Computed values

Task: estimate the DFT-r2SCAN result for Hf4GaC2 (Cmcm).
Answer: theoretical density 12.21 g cm⁻³, signed distance to the hull of all other phases (positive above) 35 meV/atom, cohesion energy 7.10 eV atom⁻¹ and electronic DOS g(EF) 0.41 per eV per atom

Task: estimate the DFT-r2SCAN result for Cd5Te4S (R3m).
Answer: theoretical density 5.53 g cm⁻³, signed distance to the hull of all other phases (positive above) 32 meV/atom and cohesion energy 2.32 eV atom⁻¹

Task: estimate the DFT-r2SCAN result for Zr2Cu2Zn15 (R-3m).
Answer: theoretical density 7.81 g cm⁻³, signed distance to the hull of all other phases (positive above) 20 meV/atom, cohesion energy 2.35 eV atom⁻¹ and electronic DOS g(EF) 0.26 per eV per atom

Task: estimate the r2SCAN+U result for Ga2VO4 (Imma).
Answer: theoretical density 5.78 g cm⁻³, signed distance to the hull of all other phases (positive above) 49 meV/atom and electronic DOS g(EF) 0.04 per eV per atom